DFT results

## Si2COS (Cc), -0.8% uniaxial strain along [010]
DFT (PBEsol) results
remark: doubtful
electron band mass: 0.63 mₑ